DFT results

* VHSe2 (No. 160): r2SCAN+rVV10 shifted to the HSE06 gap refractive index at 589 nm (across c) 4.71, refractive index at 589 nm (along c) 3.69
* lithium barium iridium oxide LiBa3Ir2O9 (No. 194): r2SCAN shifted to the HSE06 gap refractive index at 589 nm (across c) 2.67, refractive index at 589 nm (along c) 0.00
* C8H16HgMnN12S8 (No. 82): r2SCAN+rVV10 shifted to the HSE06 gap refractive index at 589 nm (across c) 2.00, refractive index at 589 nm (along c) 1.80
* La4MnOSe6 (No. 186): r2SCAN shifted to the HSE06 gap refractive index at 589 nm (across c) 2.82, refractive index at 589 nm (along c) 2.87
* zinc phosphorus trisulfide (No. 12): r2SCAN+rVV10 shifted to the HSE06 gap refractive index at 589 nm (perpendicular to the ab plane) 2.34, refractive index at 589 nm (along a) 2.74, refractive index at 589 nm (along b) 2.74
* Pb3Bi2O8 (C2/m): r2SCAN shifted to the HSE06 gap refractive index at 589 nm (along b) 2.40, refractive index at 589 nm (at 53° from a) 2.48, refractive index at 589 nm (at 29° from c) 2.65
* CmTlPo2 (No. 166): r2SCAN+rVV10 shifted to the HSE06 gap refractive index at 589 nm (across c) 4.18, refractive index at 589 nm (along c) 4.12
* lead(II) arsenate (No. 166): r2SCAN shifted to the HSE06 gap refractive index at 589 nm (across c) 2.18, refractive index at 589 nm (along c) 2.23 [lab value: Pb3(AsO4)2 (P21/c): refractive index = 2.14 (at 589 nm)]
* yttrium bismuth sulfide Y4Bi2S9 (No. 165): r2SCAN shifted to the HSE06 gap with spin–orbit coupling refractive index at 589 nm (across c) 3.21, refractive index at 589 nm (along c) 3.17
* Ag2MgSiSe4 (I-42m): r2SCAN+rVV10 shifted to the HSE06 gap refractive index at 589 nm (across c) 2.66, refractive index at 589 nm (along c) 2.78
* rubidium yttrium bismuth selenide Rb2YBiSe4 (No. 10): r2SCAN+rVV10 shifted to the HSE06 gap refractive index at 589 nm (nearly perpendicular to the ab plane) 2.62, refractive index at 589 nm (at 5° from a) 2.95, refractive index at 589 nm (along b) 2.96
* MnInBr2F (No. 123): r2SCAN+U+rVV10 shifted to the HSE06 gap refractive index at 589 nm (across c) 2.40, refractive index at 589 nm (along c) 2.51